Simulation summary

KVO2(SeO3) [P21] was studied in HSE06 hybrid DFT, where its calculated direct band gap equals 4.24 eV and its calculated energy gap including spin-orbit interaction equals 4.21 eV. Within r2SCAN meta-GGA, Ti3Si4Se [I-4m2] is found to have a shear modulus μ of 90 GPa and a tensile modulus of 216 GPa. When K2Si2O5 (orthorhombic) is measured, the density is 2.46 g/cm³. Within r2SCAN meta-GGA, dipotassium disilicate [I4/m] is found to have a theoretical density of 2.36 g/cm^3, an energy relative to the most stable decomposition products of 29 meV atom⁻¹ and a cohesive energy of the solid of 5.51 eV per atom. Sc5Zr11HgB30Bi [P3m1] was studied in r2SCAN meta-GGA, where its mean atomic volume equals 11.1 Å^3/atom. C15 LaPt2 [Fd-3m] was studied in r2SCAN meta-GGA, where its formation energy per atom equals -1.16 eV per atom. Within the study of adsorption in HSE06+D4 (starting from r²SCAN+rVV10's structures), the (001) surface plane of Sr4SiTeSe [I212121] (slab: large) (remark: at this coverage) is found to have an energy change on hydrogen adsorption using the HSE06 hybrid functional with Grimme's D4 dispersion of -0.35 eV. Ge4SiS6 [Cc] was studied in r²SCAN+rVV10, where its shear modulus μ equals 8 GPa and its tensile modulus equals 20 GPa. Within r2SCAN meta-GGA, HfTaNbC3 [Imm2] is found to have a mean atomic volume of 11.6 Å^3/atom.